hydrogen-terminated silicon (111) with one Si-H bond per top-layer atom, etch step (*Si)GeH3 + H2O(g) → *SiH + GeH3(OH)(g) (H2O breaking the last Ge-Si back bond), cell area 1.15 nm² by transition-state theory on r2SCAN+rVV10 (remark: this method missed its lab check on barriers) -> log10 reaction rate (s⁻¹ per free site, from gas, 1 Torr, 25 °C) -26.4, log10 reaction rate (s⁻¹ per free site, from gas, 1 Torr, 250 °C) -14.2, log10 reaction rate (s⁻¹ per free site, from gas, 1 Torr, 600 °C) -7.6, log10 k (k in s⁻¹, reaction from the adsorbed state, 25 °C) -20.4
α-cristobalite SiO<sub>2</sub>(101) at a single-silanol coverage of 4.9 groups/nm², etch step (*NH)(*O)2SiF + H2O(g) → (*NH)(*O)SiF(OH) + *OH (H2O breaking the Si-O back bond; NH in place of one of the site's O neighbours), cell area 1.63 nm² by transition-state theory on RPBE//r2SCAN+rVV10 (remark: r2SCAN+rVV10 missed its lab check on barriers; a higher saddle may lie on the way) -> log10 reaction rate (s⁻¹ per free site, from gas, 1 Torr, 25 °C) -24.4, log10 reaction rate (s⁻¹ per free site, from gas, 1 Torr, 250 °C) -13.2, log10 reaction rate (s⁻¹ per free site, from gas, 1 Torr, 600 °C) -7.2, log10 k (k in s⁻¹, reaction from the adsorbed state, 25 °C) -18.7, log10 k (k in s⁻¹, reaction from the adsorbed state, 250 °C) -5.7, log10 k (k in s⁻¹, reaction from the adsorbed state, 600 °C) 1.2